Calculated properties

Calculations on Ir3B2 (Imma) with r2SCAN yield a bulk modulus of 315 GPa.

With r2SCAN, we obtain for Ba2DyCu3O7 (Pmmm) a bulk modulus of 127 GPa.

Calculations on tetragonal YPaGe2O8 (I-4m2, tetragonal) with r2SCAN yield a bulk modulus of 177 GPa.

With r2SCAN, we obtain for V3IrPt2 (P4/mmm) a bulk modulus of 236 GPa.

Calculations on monoclinic PdPtBi (C2/m, monoclinic) with r2SCAN yield a bulk modulus of 89 GPa.

With r2SCAN+rVV10, we obtain for BaGaSbS4 (P21/m) a bulk modulus of 20 GPa.

With r2SCAN, we obtain for trigonal Y2VGa6 (P-3m1, trigonal) a bulk modulus of 86 GPa.

With r2SCAN, we obtain for rhombohedral Mn2Co4GaSn (R-3m, rhombohedral) a bulk modulus of 175 GPa.